First-principles data

[revPBE+D3] α-tin monoxide: a = 3.835 Å, cell length c = 4.669 Å [experimental value: a = 3.8, c = 4.82 Å (B10 or B11 type)]
[DFT (LDA)] Cs2 Pd1 Se8 (I41/acd): a = 14.578 Å, cell length c = 12.454 Å
[RPBE] chalcopyrite cadmium germanium phosphide (I-42d): a = 5.867 Å, cell length c = 11.064 Å [experimental value: a = 5.741, c = 10.775 Å (chalcopyrite, 298 K)]
[DFT-r2SCAN] hexagonal Laves phase LaOs2: a = 5.341 Å, cell length c = 9.314 Å [experimental value: a = 5.419, c = 9.083 Å (MgZn2 type (C14))]